According to r2SCAN, Ti5Ru4Ga (#123) has an absorptive part of the interband relative permittivity at 3 eV of 26 and an absorptive part of the interband relative permittivity at 5 eV of 13.
According to r2SCAN, BaRhGa3 (#74) has an absorptive part of the interband relative permittivity at 3 eV of 13 and an absorptive part of the interband relative permittivity at 5 eV of 5.5.
According to r2SCAN, VCrIr2 (P4/mmm) has an absorptive part of the interband relative permittivity at 0.5 eV of 82, an absorptive part of the interband relative permittivity at 0.75 eV of 71, an absorptive part of the interband relative permittivity at 1 eV of 81, an absorptive part of the interband relative permittivity at 1.25 eV of 54, an absorptive part of the interband relative permittivity at 1.5 eV of 52 and an absorptive part of the interband relative permittivity at 2 eV of 33.
According to r2SCAN, NbRh (#51) has an absorptive part of the interband relative permittivity at 0.5 eV of 59, an absorptive part of the interband relative permittivity at 0.75 eV of 42, an absorptive part of the interband relative permittivity at 1 eV of 47, an absorptive part of the interband relative permittivity at 1.25 eV of 42, an absorptive part of the interband relative permittivity at 1.5 eV of 30 and an absorptive part of the interband relative permittivity at 2 eV of 26.
At the r2SCAN level, Sr2LaPd9 (#194) shows an absorptive part of the interband relative permittivity at 0.5 eV of 49, an absorptive part of the interband relative permittivity at 0.75 eV of 30, an absorptive part of the interband relative permittivity at 1 eV of 33, an absorptive part of the interband relative permittivity at 1.25 eV of 29, an absorptive part of the interband relative permittivity at 1.5 eV of 27 and an absorptive part of the interband relative permittivity at 2 eV of 20.
At the r2SCAN level, ilmenite-type AgBiO3 shows an absorptive part of the interband relative permittivity at 0.5 eV of 9.5, an absorptive part of the interband relative permittivity at 0.75 eV of 4.9, an absorptive part of the interband relative permittivity at 1 eV of 4.5, an absorptive part of the interband relative permittivity at 1.25 eV of 5.3, an absorptive part of the interband relative permittivity at 1.5 eV of 5.3 and an absorptive part of the interband relative permittivity at 2 eV of 5.0.
According to r2SCAN, Rh2CrGa (#139) has an absorptive part of the interband relative permittivity at 0.5 eV of 43, an absorptive part of the interband relative permittivity at 0.75 eV of 38, an absorptive part of the interband relative permittivity at 1 eV of 39, an absorptive part of the interband relative permittivity at 1.25 eV of 43, an absorptive part of the interband relative permittivity at 1.5 eV of 34 and an absorptive part of the interband relative permittivity at 2 eV of 34.
At the r2SCAN level, La3Y2NbN6 (#12) shows an absorptive part of the interband relative permittivity at 0.5 eV of 24, an absorptive part of the interband relative permittivity at 0.75 eV of 8.4, an absorptive part of the interband relative permittivity at 1 eV of 4.1, an absorptive part of the interband relative permittivity at 1.25 eV of 2.6, an absorptive part of the interband relative permittivity at 1.5 eV of 1.7 and an absorptive part of the interband relative permittivity at 2 eV of 1.6.
According to r2SCAN, NbPd14Au (P4/mmm) has an absorptive part of the interband relative permittivity at 3 eV of 13 and an absorptive part of the interband relative permittivity at 5 eV of 5.6.
According to r²SCAN+rVV10, ScTeS (#63) has an absorptive part of the interband relative permittivity at 0.5 eV of 4.5, an absorptive part of the interband relative permittivity at 0.75 eV of 1.7, an absorptive part of the interband relative permittivity at 1 eV of 1.9, an absorptive part of the interband relative permittivity at 1.25 eV of 2.8, an absorptive part of the interband relative permittivity at 1.5 eV of 3.8 and an absorptive part of the interband relative permittivity at 2 eV of 7.1.
According to r2SCAN, MgIr3 (#65) has an absorptive part of the interband relative permittivity at 0.5 eV of 79, an absorptive part of the interband relative permittivity at 0.75 eV of 76, an absorptive part of the interband relative permittivity at 1 eV of 63, an absorptive part of the interband relative permittivity at 1.25 eV of 44, an absorptive part of the interband relative permittivity at 1.5 eV of 39 and an absorptive part of the interband relative permittivity at 2 eV of 23.
According to r2SCAN, CaZn3Al2 (#63) has an absorptive part of the interband relative permittivity at 3 eV of 15 and an absorptive part of the interband relative permittivity at 5 eV of 4.2.
According to r2SCAN, Sr2Ag2In (#127) has an absorptive part of the interband relative permittivity at 0.5 eV of 63, an absorptive part of the interband relative permittivity at 0.75 eV of 30, an absorptive part of the interband relative permittivity at 1 eV of 22, an absorptive part of the interband relative permittivity at 1.25 eV of 19, an absorptive part of the interband relative permittivity at 1.5 eV of 13 and an absorptive part of the interband relative permittivity at 2 eV of 12.
At the r2SCAN level, Sc2Os5B4 (Pbam) shows an absorptive part of the interband relative permittivity at 0.5 eV of 3.8, an absorptive part of the interband relative permittivity at 0.75 eV of 9.5, an absorptive part of the interband relative permittivity at 1 eV of 11, an absorptive part of the interband relative permittivity at 1.25 eV of 14, an absorptive part of the interband relative permittivity at 1.5 eV of 13 and an absorptive part of the interband relative permittivity at 2 eV of 17.
At the r2SCAN level, MgAg6Al6 (#191) shows an absorptive part of the interband relative permittivity at 3 eV of 12 and an absorptive part of the interband relative permittivity at 5 eV of 3.2.
According to r2SCAN, Ca3TaNb3N8 (#166) has an absorptive part of the interband relative permittivity at 0.5 eV of 7.2, an absorptive part of the interband relative permittivity at 0.75 eV of 3.9, an absorptive part of the interband relative permittivity at 1 eV of 4.4, an absorptive part of the interband relative permittivity at 1.25 eV of 0.72, an absorptive part of the interband relative permittivity at 1.5 eV of 0.24 and an absorptive part of the interband relative permittivity at 2 eV of 1.4.
At the r2SCAN level, LaPd4B (P6/mmm) shows an absorptive part of the interband relative permittivity at 0.5 eV of 51, an absorptive part of the interband relative permittivity at 0.75 eV of 33, an absorptive part of the interband relative permittivity at 1 eV of 30, an absorptive part of the interband relative permittivity at 1.25 eV of 30, an absorptive part of the interband relative permittivity at 1.5 eV of 24 and an absorptive part of the interband relative permittivity at 2 eV of 23.
At the r2SCAN level, TiRu4Sn3 (#139) shows an absorptive part of the interband relative permittivity at 0.5 eV of 27, an absorptive part of the interband relative permittivity at 0.75 eV of 20, an absorptive part of the interband relative permittivity at 1 eV of 16, an absorptive part of the interband relative permittivity at 1.25 eV of 16, an absorptive part of the interband relative permittivity at 1.5 eV of 16 and an absorptive part of the interband relative permittivity at 2 eV of 20.
At the r2SCAN level, Rh7Ir5 (#65) shows an absorptive part of the interband relative permittivity at 3 eV of 16 and an absorptive part of the interband relative permittivity at 5 eV of 4.0.
According to r2SCAN, Ca2Pd3As2 (#12) has an absorptive part of the interband relative permittivity at 3 eV of 10 and an absorptive part of the interband relative permittivity at 5 eV of 6.1.
According to r2SCAN, Mg4Au3Bi (#166) has an absorptive part of the interband relative permittivity at 3 eV of 7.3 and an absorptive part of the interband relative permittivity at 5 eV of 3.8.
At the r2SCAN level, W3Ir5 (Cmmm) shows an absorptive part of the interband relative permittivity at 0.5 eV of 84, an absorptive part of the interband relative permittivity at 0.75 eV of 80, an absorptive part of the interband relative permittivity at 1 eV of 62, an absorptive part of the interband relative permittivity at 1.25 eV of 62, an absorptive part of the interband relative permittivity at 1.5 eV of 51 and an absorptive part of the interband relative permittivity at 2 eV of 35.
According to r2SCAN, SrCa2YPt (#123) has an absorptive part of the interband relative permittivity at 0.5 eV of 51, an absorptive part of the interband relative permittivity at 0.75 eV of 35, an absorptive part of the interband relative permittivity at 1 eV of 30, an absorptive part of the interband relative permittivity at 1.25 eV of 23, an absorptive part of the interband relative permittivity at 1.5 eV of 16 and an absorptive part of the interband relative permittivity at 2 eV of 13.
According to r2SCAN, CaLaInSn (#47) has an absorptive part of the interband relative permittivity at 0.5 eV of 73, an absorptive part of the interband relative permittivity at 0.75 eV of 31, an absorptive part of the interband relative permittivity at 1 eV of 20, an absorptive part of the interband relative permittivity at 1.25 eV of 21, an absorptive part of the interband relative permittivity at 1.5 eV of 19 and an absorptive part of the interband relative permittivity at 2 eV of 17.